| crystal | space group | system | functional | remark | result |
|---|---|---|---|---|---|
| α-calcium fluoride | - | neutral native F interstitial, 24-atom cell | r2SCAN+D4 | - | total spin magnetic moment of the cell 1 μ_B; largest atomic spin magnetic moment 0.439 μ_B |
| MoTe4Br | - | sheet | HSE06@PBE | - | ionization potential (IP) 5.30 eV |
| intermetallic InGa | Pm-3m, cubic | - | PBEsol | doubtful | DOS near EF (about ±0.4 eV) 0.478 states/eV per atom |
| C (carbon) | R-3m, rhombohedral | 2D sheet, 3 layers | rev-vdW-DF2 | - | cleaving energy 0.36 J m⁻² |
| (10-10)-oriented intermetallic CuAl3 surface | P-3m1, trigonal | 7.3 Å film | PBE | - | theoretical VBM–CBM gap 0.00 eV |
| tantalum niobium vanadium oxide TaNbV2O10 | Pm, monoclinic | neutral vacant vanadium site (4-fold site), 28-atom cell, from the pure elements | PBE | - | defect formation energy 12.66 eV |
| Pt2GeSi | Pmn21, orthorhombic | - | PBEsol | - | DOS near EF (about ±0.2 eV) 0.247 states/eV per atom |
| TiNbO4 | Cmmm | (010) surface, 10.2 Å film | WC | - | WF 4.31 eV |
| B2NAs | Cm | (010) surface, 4.2 Å film | PBE | - | ionization potential (IP) 4.65 eV |
| SrIr2 | Fd-3m | Ag substituting for Ir, 1 in 16 | PBEsol | - | energy of substitution -0.07 eV |
| scandium indium gallium nitride Sc3InGa2N6 | Cm, monoclinic | Zn on the Ga site (site 2 of 2), 1 in 4 | PBEsol | - | a-axis length 16.09 Å; b-axis lattice constant 3.157 Å; unit cell dimension c 5.443 Å; average bond length at the dopant site (6 nearest neighbors) 2.216 Å; change in average atomic volume 0.491 % |
| gallium aluminum antimonide GaAl2Sb3 | P3m1, trigonal | (11-20)-oriented surface, 4.4 Å film | PBE | doubtful: it includes the strain energy of another functional's geometry | E_surf 0.42 J m⁻² |